When the reaction Ru(cyclo[C(CHCH3)CHCHCHCH])(dmpd)* → Ru(dmpd)* + cyclo[C(CHCH3)CHCHCHCH]* on Ru(0001) (dmpd: 2,4-dimethylpentadienyl) is calculated with r2SCAN+rVV10//rev-vdW-DF2 (remark: the same calculation in rev-vdW-DF2 missed its lab check; an adsorbate's ring lies on the surface, and has nearly left its metal), the activation barrier relative to the adsorbed reactant is 0.69 eV. We ran rev-vdW-DF2 on the reaction Rh(EtCp)(chd)* → Rh(cyclo[CH2CHCHCHCHCH])(EtCp)* + H* on Rh(211) precovered with 7.9 O per nm² (1.78 nm² cell, chd: 1,3-cyclohexadiene) (remark: this method missed its lab check on clean surfaces' barriers; the layer rearranges into a higher form than its reference, and a lower one may exist; an adsorbate's ring lies on the surface, and has nearly left its metal) and found that its activation barrier relative to the adsorbed reactant is 1.11 eV. We ran optB88-vdW//rev-vdW-DF2 on the reaction RuCl* → Ru* + Cl* on Ru/Si-terminated CsCl-type RuSi(110) precovered with 14.4 Si per nm² (A = 0.97 nm²) (remark: the same calculation in rev-vdW-DF2 missed its lab check on clean surfaces' barriers; an adsorbed state may be short-lived; the surface itself rearranges) and found that its activation barrier relative to the adsorbed reactant is 0.03 eV. When the reaction Mo((CH3)3CN)2Cl2* → Mo((CH3)3CN)Cl2* + (CH3)3CN* on Mo(110) precovered with 5.7 CH3 per nm² (1.75 nm² cell) is calculated with rev-vdW-DF2 (remark: this method missed its lab check on clean surfaces' barriers; a ligand has nearly left the adsorbed molecule; the barrier may be too high, as the path starts above the reactants' lowest state), the activation barrier relative to the adsorbed reactant is 0.85 eV. When the splitting of adsorbed Si3H8 into adsorbed SiH3SiHSiH3 and one hydrogen adatom on Si-terminated Mo3Si(110) with silicon predeposited at an areal density of 8.9 atoms/nm² (A = 1.35 nm²) is calculated with RPBE//rev-vdW-DF2 (remark: the barrier may be too low, as DFT didn't follow the whole path; the reactant is unbound in this method, so this means little), the activation barrier relative to the adsorbed reactant is 0.71 eV. We ran rev-vdW-DF2 on the elementary step CHCHC* → CHC* + CH* on Ir(211) at an O precoverage of 5.5 nm⁻² (A = 1.09 nm²) (remark: this method missed its lab check on clean surfaces' barriers) and found that its activation barrier relative to the adsorbed reactant is 1.45 eV, its reverse barrier referenced to the products adsorbed separately is 1.75 eV and its TS energy shift, covered minus clean surface, gas-referenced is 0.79 eV. When the reaction Co(acac)2* → Co(acac)* + acac* on Si-terminated CoSi2(111) precovered with 2.7 acac per nm² (1.49 nm² cell, acac: acetylacetonate) is calculated with optB88-vdW//rev-vdW-DF2 (remark: the same calculation in rev-vdW-DF2 missed its lab check on clean surfaces' barriers; an adsorbed state may be short-lived; the barrier may be far too high, as the path may not begin at the reactant's lowest pose; the layer rearranges into a higher form than its reference, and a lower one may exist; the search may have missed a lower arrangement of the layer), the activation barrier relative to the adsorbed reactant is 1.79 eV. We ran rev-vdW-DF2 on the reaction Hf(NH3)Cp2* → HfCp2* + NH3* on Hf/N-terminated HfN(100) (remark: this method missed its lab check; the saddle has no imaginary mode on a rigid slab) and found that its activation barrier relative to the adsorbed reactant is 0.24 eV. We ran RPBE//rev-vdW-DF2 on the reaction Al(hfac)I* → Al(hfac)* + I* on Al/Cu-terminated η2-CuAl(001) (axes b < c < a) (hfac: hexafluoroacetylacetonate) and found that its activation barrier relative to the adsorbed reactant is 0.61 eV. We ran rev-vdW-DF2 on the reaction Ru(CH2C(CH)CH2)(CO)3* → Ru(CO)3* + CH2C(CH)CH2* on Al/Ru-terminated RuAl(110) (remark: this method missed its lab check; a ligand is bound by another atom than usual; the barrier may be far too high, as the path may not begin at the reactant's lowest pose) and found that its activation barrier relative to the adsorbed reactant is 0.73 eV. We ran r2SCAN+rVV10//rev-vdW-DF2 on Cl atom transfer from adsorbed SiCl2I to the Si-terminated Mo5Si3(110) surface, leaving SiClI* (remark: the same calculation in rev-vdW-DF2 missed its lab check; further bonds break past the saddle) and found that its activation barrier relative to the adsorbed reactant is 0.17 eV. When the reaction CHCHCHCHCH* → CHCHCHCH* + CH* on Al-terminated Ni2Al3(10-11) is calculated with r2SCAN+rVV10//rev-vdW-DF2 (remark: the same calculation in rev-vdW-DF2 missed its lab check), the activation barrier relative to the adsorbed reactant is 0.88 eV. When the splitting of surface-bound CH3NC(CH3)N into surface-bound CH3CNCH3 and one nitrogen adatom on the nickel/silicon-terminated (010) face of NiSi (b the shortest axis, c the longest) is calculated with RPBE//rev-vdW-DF2, the activation barrier relative to the adsorbed reactant is 1.15 eV. We ran RPBE//rev-vdW-DF2 on the reaction Al(CH3)2Cl* → Al(CH3)Cl* + CH3* on Al/Ni-terminated NiAl(110) precovered with 22.4 Ni per nm² (0.94 nm² cell) (remark: the surface itself rearranges; the program warned about an electronic state; the layer rearranges into a higher form than its reference, and a lower one may exist) and found that its activation barrier relative to the adsorbed reactant is 0.76 eV. We ran rev-vdW-DF2 on the surface reaction CH3CH2I_ads → CH3CHI_ads + H_ads on single-crystal Pt(111) (remark: this method missed its lab check) and found that its activation barrier relative to the adsorbed reactant is 1.01 eV and its transition-state energy referenced to the vapor-phase reactant is -0.20 eV. We ran optB88-vdW//rev-vdW-DF2 on the elementary step SiCl4(ads) → SiCl3(ads) + Cl(ads) on Ni-terminated δ-Ni2Si(100) (cell axes b < a < c) at Ni precoverage of 22.9 nm⁻² (A = 1.05 nm²) (remark: the same calculation in rev-vdW-DF2 missed its lab check on clean surfaces' barriers; the saddle is mainly another motion than the bond's breaking; further bonds break past the saddle) and found that its activation barrier relative to the adsorbed reactant is 0.10 eV and its transition-state energy referenced to the vapor-phase reactant is -0.89 eV. We ran rev-vdW-DF2 on the reaction Ni(acac)* → Ni* + acac* on Si-terminated NiSi2(111) (acac: acetylacetonate) (remark: this method missed its lab check) and found that its activation barrier relative to the adsorbed reactant is 0.26 eV. We ran RPBE//rev-vdW-DF2 on the reaction CoO(EtCp)* → CoO* + (EtCp)* on Co(0001) (remark: the saddle has no imaginary mode on a rigid slab; the barrier may be far too high, as the path may not begin at the reactant's lowest pose) and found that its activation barrier relative to the adsorbed reactant is 1.68 eV. We ran r2SCAN+rVV10//rev-vdW-DF2 on SiH3CH3(a) → SiH2CH3(a) + H(a) on Si-terminated t-MoSi2(112) predosed to a coverage of 16.9 F atoms/nm² (A = 1.24 nm²) (remark: the same calculation in rev-vdW-DF2 missed its lab check on clean surfaces' barriers; the surface itself rearranges; the layer has a lower arrangement that the search missed; the layer rearranges into a higher form than its reference, and a lower one may exist; may include a further rebuilding of the surface; only an estimate, as no saddle converged) and found that its activation barrier relative to the adsorbed reactant is 1.47 eV. When the reaction Al(EtCp)Cl2* → AlCl2* + (EtCp)* on Al/Co-terminated CoAl(110) is calculated with optB88-vdW//rev-vdW-DF2 (remark: the same calculation in rev-vdW-DF2 missed its lab check; an adsorbate's ring lies on the surface, and has nearly left its metal; the program warned about an electronic state), the activation barrier relative to the adsorbed reactant is 0.55 eV. We ran r2SCAN+rVV10//rev-vdW-DF2 on the reaction BH2OC(CF3)(CHC(CF3)(O))* → BHOC(CF3)(CHC(CF3)(O))* + H* on Cu(111) (remark: the same calculation in rev-vdW-DF2 missed its lab check; a lower, chelated state may have been missed) and found that its activation barrier relative to the adsorbed reactant is 0.13 eV. We ran optB88-vdW//rev-vdW-DF2 on the reaction Si2Cl6* → 2 SiCl3* on Si-terminated IrSi(011) (axes b < a < c) precovered with 2.5 CH2CHCH2 per nm² (1.57 nm² cell) (remark: the same calculation in rev-vdW-DF2 missed its lab check on clean surfaces' barriers; the barrier may be too high, as the path starts above the reactants' lowest state; the barrier may be too low, as DFT didn't follow the whole path) and found that its activation barrier relative to the adsorbed reactant is 2.33 eV and its transition-state energy referenced to the vapor-phase reactant is 1.61 eV. We ran RPBE//rev-vdW-DF2 on the reaction Ta((CH3)3CN)* → Ta* + (CH3)3CN* on Al-terminated Al3Ta(110) precovered with 17.2 Al per nm² (A = 1.4 nm²) (remark: the surface itself rearranges; the layer rearranges into a higher form than its reference, and a lower one may exist; an adsorbed state may be short-lived; the barrier may be far too high, as the path may not begin at the reactant's lowest pose; a lower path, on which other bonds change too, may exist; only an estimate, as no saddle converged) and found that its activation barrier relative to the adsorbed reactant is 2.11 eV. When scission of chemisorbed Ti(CH2) into adsorbed Ti and adsorbed CH2 on Si/Ti-terminated Ti5Si3(0001) is calculated with RPBE//rev-vdW-DF2 (remark: the program warned about an electronic state; the saddle has no imaginary mode on a rigid slab), the activation barrier relative to the adsorbed reactant is 0.05 eV.